the reaction SiH2I2* → SiHI2* + H* on Si-terminated MnP-type RhSi(011) (axes b < a < c) precovered with 10.1 F per nm² (in-plane cell area 1.58 nm²) was studied in r2SCAN+rVV10//rev-vdW-DF2 (remark: the same calculation in rev-vdW-DF2 missed its lab check on clean surfaces' barriers; the surface itself rearranges; the layer rearranges into a lower form than its reference; the layer has a lower arrangement that the search missed; the barrier may be too high, as the path starts above the reactants' lowest state; counts from the reactant's rearranged layer; the top may be too high, as its layer is in a higher form than the reactant's; may include a further rebuilding of the surface), where its activation barrier relative to the adsorbed reactant equals 2.42 eV.

the reaction Ni(CH3CH(CH3)NC(CH3)NC(CH3)CH3)(iPr-amd)* → Ni(iPr-amd)* + CH3CH(CH3)NC(CH3)NC(CH3)CH3* on Al-terminated NiAl(100) (iPr-amd: N,N'-diisopropylacetamidinate) was studied in optB88-vdW//rev-vdW-DF2 (remark: the same calculation in rev-vdW-DF2 missed its lab check; only an estimate, as no saddle converged), where its activation barrier relative to the adsorbed reactant equals 0.62 eV.